DFT results

crystal	symmetry	functional	remark	result
T1-Mo$_5$Si$_3$	-	r2SCAN, intrinsic part, bands filled at 300 K	-	spin Hall conductivity in r2SCAN with the spin along its own flow 101 ħ/e S/cm; spin Hall conductivity in r2SCAN 5 ħ/e S/cm
orthorhombic perovskite SrNbO$_3$	-	r2SCAN, intrinsic part, bands filled at 300 K	-	spin Hall conductivity in r2SCAN with the spin along its own flow 16 ħ/e S/cm; spin Hall conductivity in r2SCAN -20 ħ/e S/cm
HfNbC$_2$	#166	r2SCAN, intrinsic part, bands filled at 300 K	-	spin Hall conductivity in r2SCAN with the spin along its own flow 80 ħ/e S/cm; spin Hall conductivity in r2SCAN -247 ħ/e S/cm
BaLa$_8$Ir$_5$	#12	r2SCAN, intrinsic part, bands filled at 300 K	without its moments	spin Hall conductivity in r2SCAN with the spin along its own flow 241 ħ/e S/cm; spin Hall conductivity in r2SCAN 361 ħ/e S/cm
Pt$_4$B	#129	r2SCAN, intrinsic part, bands filled at 300 K	-	spin Hall conductivity in r2SCAN with the spin along its own flow 208 ħ/e S/cm; spin Hall conductivity in r2SCAN 616 ħ/e S/cm
In$_4$GeSb$_2$Te	#121	r2SCAN, intrinsic part, bands filled at 300 K	-	spin Hall conductivity in r2SCAN with the spin along its own flow 4 ħ/e S/cm; spin Hall conductivity in r2SCAN 5 ħ/e S/cm
BaSn$_3$	#194	r2SCAN, intrinsic part, bands filled at 300 K	-	spin Hall conductivity in r2SCAN with the spin along its own flow 195 ħ/e S/cm; spin Hall conductivity in r2SCAN 13 ħ/e S/cm
Y$_5$CdTe$_4$	#87	r2SCAN, intrinsic part, bands filled at 300 K	-	spin Hall conductivity in r2SCAN with the spin along its own flow 31 ħ/e S/cm; spin Hall conductivity in r2SCAN -183 ħ/e S/cm
Hf$_2$V$_2$C$_3$	#12	r2SCAN, intrinsic part, bands filled at 300 K	-	spin Hall conductivity in r2SCAN with the spin along its own flow 200 ħ/e S/cm; spin Hall conductivity in r2SCAN -317 ħ/e S/cm
TlBi2Te	P4/mmm	r2SCAN, intrinsic part, bands filled at 300 K	-	spin Hall conductivity in r2SCAN with the spin along its own flow 159 ħ/e S/cm; spin Hall conductivity in r2SCAN 127 ħ/e S/cm
Y$_2$PdSb$_2$	#186	r2SCAN, intrinsic part, bands filled at 300 K	-	spin Hall conductivity in r2SCAN with the spin along its own flow 49 ħ/e S/cm; spin Hall conductivity in r2SCAN 47 ħ/e S/cm
ZrZn	#221	r2SCAN, intrinsic part, bands filled at 300 K	-	spin Hall conductivity in r2SCAN with the spin along its own flow 0 ħ/e S/cm; spin Hall conductivity in r2SCAN -391 ħ/e S/cm
GaBi$_2$Te	#123	r2SCAN, intrinsic part, bands filled at 300 K	-	spin Hall conductivity in r2SCAN with the spin along its own flow 132 ħ/e S/cm; spin Hall conductivity in r2SCAN 11 ħ/e S/cm
IrSb	P63/mmc	r2SCAN, intrinsic part, bands filled at 300 K	-	spin Hall conductivity in r2SCAN with the spin along its own flow 549 ħ/e S/cm; spin Hall conductivity in r2SCAN 408 ħ/e S/cm
W$_3$Al$_2$C	#213	r2SCAN, intrinsic part, bands filled at 300 K	-	spin Hall conductivity in r2SCAN with the spin along its own flow 0 ħ/e S/cm; spin Hall conductivity in r2SCAN -399 ħ/e S/cm
TaW	#227	r2SCAN, intrinsic part, bands filled at 300 K	-	spin Hall conductivity in r2SCAN with the spin along its own flow 0 ħ/e S/cm; spin Hall conductivity in r2SCAN -532 ħ/e S/cm
LuPdSn	#189	r2SCAN, intrinsic part, bands filled at 300 K	-	spin Hall conductivity in r2SCAN with the spin along its own flow 168 ħ/e S/cm; spin Hall conductivity in r2SCAN 119 ħ/e S/cm
3R-Ta$_2$CS$_2$	#166	r2SCAN, intrinsic part, bands filled at 300 K	-	spin Hall conductivity in r2SCAN with the spin along its own flow 76 ħ/e S/cm; spin Hall conductivity in r2SCAN -129 ħ/e S/cm
Mo$_9$NiSi$_6$	#121	r2SCAN, intrinsic part, bands filled at 300 K	-	spin Hall conductivity in r2SCAN with the spin along its own flow 3 ħ/e S/cm; spin Hall conductivity in r2SCAN -107 ħ/e S/cm
Mo$_2$GaC MAX phase	-	r2SCAN, intrinsic part, bands filled at 300 K	-	spin Hall conductivity in r2SCAN with the spin along its own flow 32 ħ/e S/cm; spin Hall conductivity in r2SCAN -196 ħ/e S/cm
Ca5Ga3	I4/mcm	r2SCAN, intrinsic part, bands filled at 300 K	without its moments, two meshes differ by 9	spin Hall conductivity in r2SCAN with the spin along its own flow 11 ħ/e S/cm
Hf$_3$AlN	#63	r2SCAN, intrinsic part, bands filled at 300 K	-	spin Hall conductivity in r2SCAN with the spin along its own flow 165 ħ/e S/cm; spin Hall conductivity in r2SCAN -410 ħ/e S/cm
BaGaGe	#194	r2SCAN, intrinsic part, bands filled at 300 K	-	spin Hall conductivity in r2SCAN with the spin along its own flow 18 ħ/e S/cm; spin Hall conductivity in r2SCAN 3 ħ/e S/cm
MnP-type MoAs	#62	r2SCAN, intrinsic part, bands filled at 300 K	-	spin Hall conductivity in r2SCAN with the spin along its own flow 106 ħ/e S/cm; spin Hall conductivity in r2SCAN -99 ħ/e S/cm
ScHfSb	#129	r2SCAN, intrinsic part, bands filled at 300 K	-	spin Hall conductivity in r2SCAN with the spin along its own flow 50 ħ/e S/cm; spin Hall conductivity in r2SCAN -53 ħ/e S/cm